Simulation summary

When ZrPtGa [P63/mmc, no. 194] is calculated with MACE-MPA-0 (machine-learned potential), the formation energy from the elements is -0.9 eV atom⁻¹.
We ran GGA-PBEsol on ordered Ga0.2Al0.8As0.2Sb0.8 [R3m, no. 160] and found that its formation energy from the elements is -0.1 eV atom⁻¹.
When Cs5CuAs2 [R-3m] is calculated with r²SCAN+D3(BJ)-ATM, the formation energy from the elements is -0.5 eV atom⁻¹.
When RaAl2H6 [R3m, no. 160] is calculated with HSE (remark: doubtful: it includes the strain energy of another functional's geometry), the formation energy from the elements is -0.1 eV atom⁻¹.
When SrAuPdSi2 [I-4m2, no. 119] is calculated with HSE, the formation energy from the elements is -0.6 eV atom⁻¹.
We ran GGA-PBEsol on In4N3As [P3m1] and found that its formation energy from the elements is 0.1 eV atom⁻¹.
When Zr5CN4 [P-6m2] is calculated with HSE (remark: doubtful: it includes the strain energy of another functional's geometry), the formation energy from the elements is -1.2 eV atom⁻¹.
When LiCuGa2Se2S2 [C2, no. 5] is calculated with GGA-PBEsol, the formation energy from the elements is -0.7 eV atom⁻¹.